Computed values

r²SCAN ΔSCF on r²SCAN+rVV10 geometries run on surface-hydroxylated m-HfO₂(1̄11) (2.3 OH_t and 2.3 OH_br per nm²), Ru atom (bonded to 7 C) of intact adsorbed tricarbonyl(1,3-cyclohexadiene)ruthenium, adsorbate coverage of 0.76 per nm² (remark: not checked against measurements; less sure for a transition metal in a compound) finished: core-level Ru 3d5/2 binding-energy shift (relative to Ru bonded to 7 C in gaseous Ru(chd)(CO)3) = -0.17 eV, initial-state part of the Ru 3d5/2 shift (relative to Ru bonded to 7 C in gaseous Ru(chd)(CO)3) = 0.78 eV, final-state (screening) part of the Ru 3d5/2 shift (relative to Ru bonded to 7 C in gaseous Ru(chd)(CO)3) = -0.95 eV
r2SCAN meta-GGA run on TiN (space group Fm3̄m), tensile axis ∥ [111], all other σ_ij = 0 (remark: past the first instability in r2SCAN) finished: true stress at 32.5% elongation = 104.3 GPa, true stress at 35% elongation = 107.5 GPa, true stress at 37.5% elongation = 109.8 GPa, true stress at 40% elongation = 111.5 GPa, true stress at 42.5% elongation = 112.3 GPa, true stress at 45% elongation = 111.6 GPa
transition-state theory on rev-vdW-DF2//r²SCAN+rVV10 run on amorphous Si3N4 with 4.3 NH2 and 4.3 NH per nm², MoCl5 adsorbed on a full inhibitor layer of pinacolborane (bound by HBpin + H* → BC6H12O2* + H2; 1.7 per nm²), 1.16 nm² cell (remark: not checked against measurements; one patch of a glass that a learned potential made; the slab has a lower form; with estimated vibrations) finished: Arrhenius desorption activation energy of the intact molecule at 400 °C = 0.63 eV, log10 of the rate coefficient for molecular desorption in s⁻¹ at 250 °C = 10.5, log10 of the rate coefficient for molecular desorption in s⁻¹ at 400 °C = 11.9, log10 of the rate coefficient for molecular desorption in s⁻¹ at 550 °C = 12.7
RPBE//rev-vdW-DF2 run on the reaction Al(CH3)3Cl* + RhCl2* → Al(CH3)2Cl* + Rh(CH3)Cl2* on Al/Rh-terminated RhAl(110) (remark: a pose with a barely broken bond is lower; the saddle is only one stage's, and another may be higher; DFT didn't follow the whole path) finished: transition-state energy relative to the separately adsorbed reactants = 0.38 eV
ωB97M-V//ωB97X-D3(BJ) run on gas-phase elimination of the NH₂⁻ anion from Ru(NH₂)₂⁻ to leave Ru(NH₂) (remark: not checked against measurements; a structure keeps a stray imaginary mode) finished: D(0 K) = 3.60 eV
a collision-limit estimate on r²SCAN-D4//PBE0-D3(BJ) run on gas-phase reaction As(NCO)3 → As(NCO)2 + NCO (remark: not checked against measurements) finished: log10 of an upper bound on the high-pressure rate constant in s⁻¹ at 200 °C = -15.1, log10 of an upper bound on the high-pressure rate constant in s⁻¹ at 300 °C = -9.2, log10 of an upper bound on the high-pressure rate constant in s⁻¹ at 400 °C = -5.0
optB88-vdW//rev-vdW-DF2 run on surface-bound SiH layer on (010)-oriented ScSi with scandium–silicon termination (unit cell with c < a < b), surface cell area 1.16 nm² (remark: not checked against measurements) finished: E_f per adsorbate at 0.9 nm⁻² (average, referenced to SiH₄(g) and H₂(g)) = -0.78 eV, E_f per adsorbate at 3.4 nm⁻² (average, referenced to SiH₄(g) and H₂(g)) = -0.60 eV, E_f per adsorbate at 4.3 nm⁻² (average, referenced to SiH₄(g) and H₂(g)) = -0.46 eV, E_f per adsorbate at 6.9 nm⁻² (average, referenced to SiH₄(g) and H₂(g)) = -0.31 eV, E_f per adsorbate at 8.6 nm⁻² (average, referenced to SiH₄(g) and H₂(g)) = -0.28 eV, E_f per adsorbate at 10.3 nm⁻² (average, referenced to SiH₄(g) and H₂(g)) = -0.22 eV
rev-vdW-DF2 with HSE06 band edges run on 2H-MoS₂ (space group P6₃/mmc), Hf_Mo center, Δμ_i = 0 for all elements, relative to the elemental phases (remark: not checked against measurements) finished: E_form (E_F at midgap) = -1.00 eV, defect charge state q (E_F at midgap) = -2 e
r²SCAN+rVV10 run on SrNbO₃/t-KNbO₃ (P4mm)/SrNbO₃ (001) junction with NbO₂-terminated electrodes at zero bias (short circuit), 17 cation planes thick, ending in KO, cubic perovskite SrNbO3 strained to fit the film, abrupt single-domain model, polarity named as it started, planes counted from the interface that the polarization points away from (remark: not checked against measurements; the film lost most of its polarization as it relaxed) finished: layer-projected DOS at the Fermi energy, cation layer 7 = 0.0072 per eV per cation, layer-projected DOS at the Fermi energy, cation layer 8 = 0.70 per eV per cation, layer-projected DOS at the Fermi energy, cation layer 9 = 0.011 per eV per cation, layer-projected DOS at the Fermi energy, cation layer 10 = 0.97 per eV per cation, layer-projected DOS at the Fermi energy, cation layer 11 = 0.012 per eV per cation, layer-projected DOS at the Fermi energy, cation layer 12 = 0.79 per eV per cation
r2SCAN meta-GGA run on low-density amorphous structure of InGaZnO₄ at 4.75 grams per cubic centimetre, In atom (bonded to 4 O; to 5 O without the defect; 3.25 Å from the defect) at an O vacancy (charge +2; the missing O was bonded to 2 In and 1 Ga; nearest metals In at 2.2 Å, Ga at 2.3 Å, Zn at 2.8 Å and In at 3.3 Å) (remark: not checked against measurements; a learned potential made the glass; includes a lasting rearrangement of the glass; without the cell's charged background, about 0.2 eV higher per unit of positive charge; with the core hole its sign may differ) finished: In 1s XPS binding energy shift (initial-state approximation) referenced to the mean of all In sites in the defect-free film = 0.51 eV, initial-state indium 1s core-electron binding energy minus that of the same atom without the defect = 0.25 eV
DFT (PBEsol) run on CoAl (space group Pm3̄m) (remark: not checked against measurements) finished: bulk ballistic conductance per unit area along [010] at 300 K = 0.486 ×10¹⁵ S/m²
DFT-LDA run on Sn-substituted α-PbO₂-type TiO₂ (3 Sn_Ti per 8 f.u.), disorder modeled by one quasirandom supercell at zero stress (remark: the same calculation in r2SCAN+rVV10 missed its lab check; these methods wrongly put other TiO2 phases below rutile; the α-PbO2-type cell's phonons weren't tested) finished: ΔE vs. rutile = -31.3 meV per formula unit